Calculated properties

When the (10-14) surface of BaNi2Ga in R-3m (ending in Ni over BaGa) is calculated with r2SCAN, the E_surf is 0.95 J/m².

We ran r2SCAN on a (10-11)-oriented OPYZn surface in R-3m, no. 166 (top layer Zn, then P and O) and found that its E_surf is 1.13 J/m².

We ran r2SCAN+rVV10 on a (001)-oriented Bi4Hg3Sb2 surface in P-1, no. 2 (top layer Sb, then Hg2Bi3) and found that its E_surf is 0.43 J/m².

We ran r2SCAN on a (001)-oriented CaCu2O3 surface in Pmmn, no. 59 (top layer Ca, then O) (remark: The ionisation energy lies outside the usual range, so it may be wrong) and found that its E_surf is 0.90 J/m².

We ran r2SCAN on the (112) surface of Ta2Ge in I4/mcm (ending in Ta over Ta2Ge2) and found that its E_surf is 1.99 J/m².

We ran r2SCAN on the (010) surface of LiSiB6 in Cmce (ending in Li over Si) and found that its E_surf is 2.39 J/m².

When a (100)-oriented Rh3Te4 surface in C2/m, no. 12 (top layer half a plane of Rh, then Te) is calculated with r2SCAN, the E_surf is 0.64 J/m².

When the (11-1) surface of CsSbO2 in C2/c (ending in O over Sb) is calculated with r2SCAN, the E_surf is 0.29 J/m².